cubic Y$_2$O$_3$ (space group #206), Ge$_{\mathrm{Y}}$-v$_{\mathrm{Y}}$ associate, charge -1, spin 1/2, on the Y site with 6 O at a mean 2.28 Å and the Y site with 6 O at a mean 2.28 Å, about C1 symmetry, nucleus: Y with 6 O at 2.20 to 2.50 Å, 2.22 Å from the atom with the most spin; HSE06 hybrid DFT (remark: this charge is never the stable one; the isotropic part lacks core polarization); smallest-magnitude principal component of A(⁸⁹Y): 7.89 MHz; yttrium-89 principal hyperfine coupling of intermediate magnitude: 8.50 MHz; largest-magnitude principal component of A(⁸⁹Y): 8.74 MHz